First-principles data

According to r2SCAN, HfZrSi2O8 (P-42m) has a volume of 10.2 Å³/atom.

According to r2SCAN, AuBi4Pd5 (Immm) has a volume of 21.3 Å³/atom.

According to EAM (force field), D022 AlNi3 has a volume of 10.9 Å³/atom.

According to PET-MAD-S 1.6 (machine-learned potential), B3Re (R-3m) (-3% biaxial strain parallel to (0001)) has a volume of 8.6 Å³/atom.

At the MACE-MPA-0 (machine-learned potential) level, CoMoRu (Amm2) (-1% biaxial strain parallel to (001)) shows a volume of 13.3 Å³/atom.

At the LDA level, Cs2O7U2 (C2/m) (+1.5% biaxial strain parallel to (001)) shows a volume of 18.9 Å³/atom.

According to PET-OMat-S (machine-learned potential), CoGaMn (I4mm) has a volume of 12.8 Å³/atom.

According to PBEsol, Ba2F6Zn (I4/mmm) (-3% biaxial strain parallel to (110)) has a volume of 14.4 Å³/atom.